tetragonal (P42/nmc) HfO2 co-doped with 3.12 at.% Ca and 6.25 at.% Ta (cation basis) (fully relaxed Hf29Ta2CaO64 supercell, one special quasi-random structure) was studied in r²SCAN+rVV10 (remark: the tetragonal cell is distorted, and is tetragonal only on average), where its effective coordination number of O equals 3.4 and its average bond distance of O to its bonded neighbors equals 2.131 angstrom.
Within r²SCAN+rVV10, the P21/c monoclinic phase of ZrO2 with Ca dopants on 6.25% of cation sites and Mo co-dopants on 6.25% (fully relaxed Zr28Ca2Mo2O64 supercell, one special quasi-random structure) is found to have an effective coordination number of O of 3.3 and an average bond distance of O to its bonded neighbors of 2.126 angstrom.
Zn,W co-doped antipolar orthorhombic Pbca ZrO2 with 3.12% Zn and 3.12% W on the cation sites (fully relaxed Zr30ZnWO64 supercell, one special quasi-random structure) was studied in r²SCAN+rVV10, where its effective coordination number of O equals 3.4 and its average bond distance of O to its bonded neighbors equals 2.135 angstrom.
Within r²SCAN+rVV10, Sc-doped rocksalt Zn0.67Mg0.33O with Sc on 8.33% of cation sites and charge-compensating cation vacancies on 4.17% (fully relaxed Zn26Mg16Sc4O48 supercell, one special quasi-random structure) is found to have an effective coordination number of O of 5.7 and an average bond distance of O to its bonded neighbors of 2.115 angstrom.
Within r²SCAN+rVV10, non-polar orthorhombic (Pbcn) HfO2 with Ca on 3.12% of the cation sites and Nb on 6.25% of the cation sites (stress-free, one quasi-random Hf29Nb2CaO64 cell) is found to have an effective coordination number of O of 2.9 and an average bond distance of O to its bonded neighbors of 2.074 angstrom.
Within r²SCAN+rVV10, the P21/c monoclinic phase of HfO2 with Sr dopants on 6.25% of cation sites and Nb co-dopants on 12.5% (fully relaxed Hf26Nb4Sr2O64 supercell, one special quasi-random structure) is found to have an effective coordination number of O of 3.3 and an average bond distance of O to its bonded neighbors of 2.117 angstrom.
tetragonal (P42/nmc) ZrO2 with Ge on 3.12% of the cation sites and Sn on 3.12% of the cation sites (stress-free, one quasi-random Zr30GeSnO64 cell) was studied in r²SCAN+rVV10, where its effective coordination number of O equals 3.1 and its average bond distance of O to its bonded neighbors equals 2.124 angstrom.
Within r²SCAN+rVV10, ZnO (wurtzite), Na content 16.7% and In content 16.7% of cation sites (fully relaxed Zn32Na8In8O48 supercell, one special quasi-random structure) is found to have an effective coordination number of O of 3.7 and an average bond distance of O to its bonded neighbors of 2.007 angstrom.
Ba,W co-doped antipolar orthorhombic Pbca ZrO2 with 3.12% Ba and 3.12% W on the cation sites (fully relaxed Zr30BaWO64 supercell, one special quasi-random structure) was studied in r²SCAN+rVV10, where its effective coordination number of O equals 3.3 and its average bond distance of O to its bonded neighbors equals 2.139 angstrom.
monoclinic P21/c Hf0.5Zr0.5O2 with 18.8% cation-site Tb doping and 4.69% of O sites vacant for charge compensation (fully relaxed Hf13Zr13Tb6O61 supercell, one special quasi-random structure) was studied in r²SCAN+rVV10, where its effective coordination number of O equals 3.3 and its average bond distance of O to its bonded neighbors equals 2.146 angstrom.
Within r²SCAN+rVV10, ZrO2:Al,H (antipolar Pbca, Al = 3.12% of cations, H = 1.56% of anions) (fully relaxed Zr31AlO63H supercell, one special quasi-random structure) is found to have an effective coordination number of O of 3.4 and an average bond distance of O to its bonded neighbors of 2.138 angstrom.
Within r²SCAN+rVV10, Zn0.67Mg0.33O in the sodium chloride structure with Li occupying 8.33% of the cation positions and 4.17% of the O positions left vacant to balance the charge (fully relaxed Zn28Mg16Li4O46 supercell, one special quasi-random structure) is found to have an effective coordination number of O of 5.8 and an average bond distance of O to its bonded neighbors of 2.098 angstrom.